Simulation summary

Within HSE06 on r2SCAN+rVV10 geometries, tetragonal (P42/nmc) HfO2 with Gd on 6.25% of the cation sites and compensating vacancies on 1.56% of the O sites (clamped to the polar phase's (001) plane at -2% biaxial strain, in its own lowest orientation, one quasi-random Hf30Gd2O63 cell) (remark: not checked against measurements; 4f levels left out) is found to have a highest occupied electronic level measured from that of the polar Pca2_1 film, with energies lined up at the anions of -0.05 eV and a CBM relative to the polar Pca21 film's CBM, anion-aligned of 1.03 eV.

Sc-doped tetragonal (P42/nmc) HfO2 with Sc on 12.5% of cation sites and compensating vacancies on 3.12% of O sites (lattice-matched to the polar phase's (001) plane under +2% biaxial strain, own minimum-energy orientation, cation disorder from a single Hf28Sc4O62 SQS) was studied in HSE06 on r2SCAN+rVV10 geometries (remark: not checked against measurements; the tetragonal cell is distorted, and is tetragonal only on average), where its highest occupied electronic level measured from that of the polar Pca2_1 film, with energies lined up at the anions equals -0.12 eV and its CBM relative to the polar Pca21 film's CBM, anion-aligned equals 0.15 eV.

Within HSE06 on r2SCAN+rVV10 geometries, (Al, Ta)-codoped t-HfO2 (P42/nmc) with dopants on 6.25% and 6.25% of cation sites, respectively (lattice-matched to the polar phase's (001) plane under 0% biaxial strain, own minimum-energy orientation, cation disorder from a single Hf28Al2Ta2O64 SQS) (remark: not checked against measurements; the tetragonal cell is distorted, and is tetragonal only on average) is found to have a highest occupied electronic level measured from that of the polar Pca2_1 film, with energies lined up at the anions of -0.16 eV and a CBM relative to the polar Pca21 film's CBM, anion-aligned of -0.13 eV.

Within HSE06 on r2SCAN+rVV10 geometries, Ce-doped m-HfO2 (P21/c), 12.5 cat% Ce (lattice-matched to the polar phase's (111) plane under 0% biaxial strain, own minimum-energy orientation, cation disorder from a single Hf28Ce4O64 SQS) (remark: not checked against measurements; the monoclinic phase is strongly distorted) is found to have a highest occupied electronic level measured from that of the polar Pca2_1 film, with energies lined up at the anions of -0.17 eV and a CBM relative to the polar Pca21 film's CBM, anion-aligned of -0.07 eV.